1. amorphous In-Ga mixed oxide with a molar In-to-Ga ratio of 1:1, metal with a share of the trapped electrons at an O vacancy (charge 0): HSE06 on r2SCAN geometries (remark: such values missed their lab check, which had only other elements; a learned potential made the glass; some sites may ionize in a larger cell; some sites aren't minima in HSE06; some sites include a lasting rearrangement of the glass) size of the quadrupole coupling C_Q of ¹¹⁵In (mean over the 7 sites where it's bonded to 5 O) 215 MHz
2. amorphous InGaZnO4 (cooled at 3 K/ps), metal with a share of the trapped electrons at an O vacancy holding one H (charge -1; with two electrons trapped on metals): HSE06 on r2SCAN geometries (remark: such values missed their lab check, which had only other elements; a learned potential made the glass; some sites may ionize in a larger cell; some sites include a lasting rearrangement of the glass; most sites are probably less stable than at charge +1) size of the quadrupole coupling C_Q of ¹¹⁵In (mean over 23 sites where that is In) 267 MHz, size of the quadrupole coupling C_Q of ¹¹⁵In (lowest of 23 sites where that is In) 125 MHz, size of the quadrupole coupling C_Q of ¹¹⁵In (highest of 23 sites where that is In) 440 MHz, scatter (1σ) of the size of the quadrupole coupling C_Q of ¹¹⁵In (over 23 sites where that is In) 97 MHz, size of the quadrupole coupling C_Q of ¹¹⁵In (mean over the 6 sites where it's bonded to 3 O) 351 MHz, size of the quadrupole coupling C_Q of ¹¹⁵In (mean over the 6 sites where it's bonded to 4 O) 254 MHz
3. amorphous 1:2:1 indium-gallium-zinc oxide, metal with a share of the trapped electrons at an O vacancy (charge 0): LAK on r2SCAN geometries (remark: such values missed their lab check, which had only other elements; a learned potential made the glass; some sites include a lasting rearrangement of the glass) size of the quadrupole coupling C_Q of ¹¹⁵In (mean over 17 sites where that is In) 292 MHz, size of the quadrupole coupling C_Q of ¹¹⁵In (lowest of 17 sites where that is In) 93 MHz, size of the quadrupole coupling C_Q of ¹¹⁵In (highest of 17 sites where that is In) 403 MHz, scatter (1σ) of the size of the quadrupole coupling C_Q of ¹¹⁵In (over 17 sites where that is In) 86 MHz, size of the quadrupole coupling C_Q of ¹¹⁵In (mean over the 3 sites where it's bonded to 3 O) 376 MHz, size of the quadrupole coupling C_Q of ¹¹⁵In (mean over the 10 sites where it's bonded to 4 O) 311 MHz
4. amorphous 3:1:1 indium-gallium-zinc oxide, nearest metal to an H on metal at interstitial H (charge -1): HSE06 on r2SCAN geometries (remark: such values missed their lab check, which had only other elements; a learned potential made the glass; some sites aren't minima in HSE06; some sites include a lasting rearrangement of the glass; most sites probably have a lower form) size of the quadrupole coupling C_Q of ¹¹⁵In (mean over 18 sites where that is In) 284 MHz, size of the quadrupole coupling C_Q of ¹¹⁵In (lowest of 18 sites where that is In) 134 MHz, size of the quadrupole coupling C_Q of ¹¹⁵In (highest of 18 sites where that is In) 452 MHz, scatter (1σ) of the size of the quadrupole coupling C_Q of ¹¹⁵In (over 18 sites where that is In) 85 MHz, size of the quadrupole coupling C_Q of ¹¹⁵In (mean over the 4 sites where it's bonded to 4 O and 1 H) 278 MHz, size of the quadrupole coupling C_Q of ¹¹⁵In (mean over the 14 sites where it's bonded to 5 O and 1 H) 286 MHz